Simulation summary

We ran r²SCAN on the (11-20) face of KZnSb (P6_3/mmc) (thickness t = 9.0 Å) and found that its E_vac − E_CBM is 2.50 eV.
We ran r²SCAN on a neutral vacant strontium site (next to 5 Pd and 3 Si) in Sr3Pd3Si (P-1) (28-atom simulation cell, with respect to the elemental phases) and found that its energy of formation is 2.19 eV.
We ran optB88-vdW on a neutral vacant sulfur site (site 8 of 10) in ordered W0.8Mo0.2S2 (R3m) (45-atom simulation cell, with respect to the elemental phases) (remark: doubtful: it includes the strain energy of another functional's geometry) and found that its energy of formation is 3.31 eV.
We ran GW (G0W0 from r2SCAN) on a 2D sheet of ZrSnS4 (Pmc2_1) (2-layer) and found that its calculated band-gap energy is 1.66 eV.
We ran GAM on the (100) surface of Fe2Pd8Al (C2/m) (19.8 Å film) and found that its density of states N(E) averaged over approximately EF ± 0.2 eV is 0.674 states/eV per atom, its DOS spin polarization near EF is -57.21 % and its maximum site-projected spin moment is 3.445 μ_B.
When iridium on the cobalt site in FeCoSi (Pnma) (25% Ir substitution) is calculated with HSE06, the density of states N(E) averaged over approximately EF ± 0.4 eV is 0.243 states/eV per atom, the DOS spin polarization near EF is -8.07 %, the total spin moment ms of the cell is 15.35 μ_B and the maximum site-projected spin moment is 3.227 μ_B.
We ran r2SCAN+D3(BJ) on ordered Hf0.6Zr0.4S1.6Te0.4 (Cm) and found that its mean atomic volume is 24.8 Å^3/atom.
When the (11-20) face of Co2NiCu3 (P3m1) (thickness t = 3.7 Å) is calculated with HSE06 (remark: doubtful: it includes the strain energy of another functional's geometry), the surface formation energy is 1.58 J/m^2.
When the (101) surface of Hf4RhCu (P4/mmm) (12.2 Å film) is calculated with BEEF-vdW (remark: doubtful: it includes the strain energy of another functional's geometry), the surface formation energy is 2.25 J/m^2.
We ran EV93 on the (100) face of MgScZr (I4mm) (thickness t = 8.0 Å) and found that its work function φ is 2.82 eV.
When Zr3S2Se4 (C2/m) is calculated with SevenNet-0+D3(BJ) (machine-learned potential), the lowest ω_opt(Γ) (< 0 if imaginary) is 49.66 cm^-1.
When a neutral vacant antimony site (next to 4 La and 2 Y) in La3YSb4 (Cmmm) (cell size N_atoms = 32) is calculated with PBEsol, the density of states N(E) averaged over approximately EF ± 0.4 eV is 0.321 states/eV per atom.
When the (10-10) face of Mg3Y3Rh2Zn (P-62m) (thickness t = 19.2 Å) is calculated with r2SCAN+D3(BJ), the surface formation energy is 1.45 J/m^2.
When the (11-20) surface of Y2TeS (P63/mmc) (6.0 Å film) is calculated with HSE06 (remark: doubtful: it includes the strain energy of another functional's geometry), the surface formation energy is 0.90 J/m^2.
When Pt substituting for Pd (next to 3 Ca and 6 In) in CaPdIn (P31m) (1 in 9) is calculated with r²SCAN, the density of states N(E) averaged over approximately EF ± 0.4 eV is 0.461 states/eV per atom.
When a neutral Pb vacancy (site 3 of 3) in Pb3SnS4 (P21/m) (32-atom cell, from the pure elements) is calculated with r²SCAN, the energy of formation is 1.38 eV.